Crystal	Case	Theory	Remark	Bulk-to-segregation-site energy difference for the solute, substitutional in bulk WSi2 as reference (negative = exothermic segregation) [eV]
Cu replacing Si at the (114)[1-10] STGB in C11b WSi2	most compressed Si substitutional site, solute coverage 1/0.82 nm⁻²	DFT-r2SCAN	not checked against measurements	-0.30